DFT results

crystal, case, theory, remark, "core-level C 1s binding-energy shift (relative to C bonded to 2 H, N and C in gaseous SiH2(NEt2)2) [eV]", "initial-state part of the C 1s shift (relative to C bonded to 2 H, N and C in gaseous SiH2(NEt2)2) [eV]", "final-state (screening) part of the C 1s shift (relative to C bonded to 2 H, N and C in gaseous SiH2(NEt2)2) [eV]"
(101) surface of α-cristobalite SiO₂ with a single-silanol density of 4.9 nm⁻², "C atom (in C4H11NSi; bonded to 2 H, N and C; one of 2 alike) of the adsorbed product of the step O-SiH2(NEt2)* + H → O-SiH(NEt2)* + H2 (earlier: SiH2(NEt2)2 binds at O-H and loses NEt2 as HNEt2), coverage 0.61 per nm²", r2SCAN ΔSCF on r2SCAN+rVV10 geometries, not checked against measurements; the product may have lower forms, -0.01, 0.62, -0.63